First-principles data

We ran HSE06@PBE on the (010) surface of CdAs (Pbca) (11.7 Å film) and found that its theoretical lowest direct bandgap is 0.946 eV. We ran PBEsol on the (110) face of cubic aluminum monophosphide (9.7-Å-thick slab) and found that its theoretical lowest direct bandgap is 1.222 eV. Experiment gives bulk AlP (cubic, F-43m) a smallest direct gap of 3.6 eV (4.2 K, at Γ point).